compound  symmetry  case  method  remark  calculated band gap [eV]  measured
Zr2AuGe2  P4/mbm  (100)-oriented surface, 13.6 Å slab  PBEsol  -  0.00  -
RbAgH2Br4  I222  (010)-oriented surface, 4.0 Å slab  HSE06  -  4.68  -
BaIr8P4  I4/m  (110)-oriented surface, 7.3 Å slab  LDA  -  0.00  -
SrNi4Sn2  -  (101)-cut slab, thickness ≈ 8 Å, Pt substituted for the outermost Ni  HISS  -  0.00  -
Cs2SrZn2Se4  C2/m  (110)-oriented surface, 12.2 Å slab  HSE12s  -  2.94  -
RuI3  P-31m  two-dimensional crystal, 1 layer thick  MGGAC  -  0.00  -
RuIr5  Cmmm  (100)-oriented surface, 3.8 Å slab  r2SCAN  -  0.00  -
Ag4CuIn  Amm2  (010)-oriented surface, 8.8 Å slab  HSE06  -  0.00  -
MgScNi  P4/mmm  (110)-oriented surface, 6.7 Å slab  HSEsol  -  0.00  -
Al5PAsSb3  R3m  (11-20) surface, 8.4 Å film  HSE12  -  1.66  -
PdPtPTe3  C2/m  -  HSE06  -  0.00  -
ScCrO4  I41/amd  (110)-oriented surface, 4.8 Å slab  HSE06  -  2.45  -
Mg2HgZnS4  I-42m  (100)-oriented surface, 8.5 Å slab  PBEsol  -  1.47  -
MgBe2Se3  Cc  (010)-oriented surface, 17.3 Å slab  revTPSS  -  2.80  -
Fe3Al  P63/mmc  (10-10)-oriented surface, 8.8 Å slab  HSE06  -  0.00  bulk Fe3Al (Fm-3m): band gap 0 eV (metallic, no gap)
Ta5Nb6Pd  Immm  (001)-oriented surface, 20.6 Å slab  HSE06  -  0.00  -
Ta4V4Fe3Co  P4/nbm  -  HSE06  doubtful: the cell isn't fully relaxed  0.00  -
CdGa4Sb4S  Cm  -  HSE06  -  0.71  -
Bi2O3  Pbcn  -  HISS  -  3.42  Bi2O3 (phase not stated): band gap 2.8 eV (n-type)
TiTa2NbMo4  R-3m  (11-20)-oriented surface, 4.5 Å slab  HSE12  -  0.00  -
VSn2S5Se  Cm  two-dimensional crystal, 2 ML  rVV10  -  0.00  -
Ti6CuTe2  P-62m  -  HSEsol+SOC  -  0.00  -
MoRh2Al  P4/mmm  (110)-oriented surface, 6.0 Å slab  HSE06  -  0.00  -
Ca2Cu2Ga  -  (100) film, about 8 Å thick  PBEsol  -  0.00  -